Cu2PdSiTe4 in I-42m, No. 121
functional: r²SCAN
lattice constant a: 6.035 angstrom
c-axis length: 11.47 angstrom

ScIn4N5 in Cm, Al substituting for In (site 4 of 4), 1 in 12
functional: r²SCAN
lattice constant a: 11.55 angstrom
b: 3.491 angstrom
c-axis length: 8.528 angstrom
average distance from the dopant site to its 4 nearest neighbors: 1.923 angstrom
volume change per atom: -2.668 %

WGeAs in C2/m
functional: r²SCAN
lattice constant a: 9.226 angstrom
b: 3.301 angstrom
c-axis length: 7.685 angstrom
volumetric mass density: 10.87 g/cm³
average nearest-neighbor distance ⟨d_NN⟩: 2.556 angstrom
∠(a, c) of the conventional cell: 120.1 degrees

V4Al5 in I4/mmm, No. 139
functional: r²SCAN
lattice constant a: 8.479 angstrom
c-axis length: 3.561 angstrom

NbCo4Al in F-43m, No. 216, Ge-for-Al substitution (Ge_Al), sublattice concentration 1/4
functional: r²SCAN
lattice constant a: 6.688 angstrom
average distance from the dopant site to its 16 nearest neighbors: 2.812 angstrom
volume change per atom: -0.028 %

Ga4SnSb2Te in I-42m, No. 121, Cl-for-Te substitution (Cl_Te), sublattice concentration 1/4
functional: r²SCAN
lattice constant a: 6.175 angstrom
c-axis length: 12.40 angstrom
average distance from the dopant site to its 4 nearest neighbors: 2.808 angstrom
volume change per atom: 0.500 %

PdNb2Se6 in C2/m
functional: r²SCAN+rVV10
lattice constant a: 12.60 angstrom
b: 3.386 angstrom
c-axis length: 10.47 angstrom

MgCd2ZnTe4 in P1
functional: r²SCAN
lattice constant a: 6.432 angstrom
b: 7.866 angstrom
c-axis length: 11.99 angstrom